1. gaseous GeF2Br2, name: dibromodifluorogermane: binary-encounter-Bethe (BEB) theory on G0W0 levels//ωB97X-D3(BJ) (remark: not checked against measurements) electron kinetic energy at the ionisation cross-section peak (E_peak) 77 eV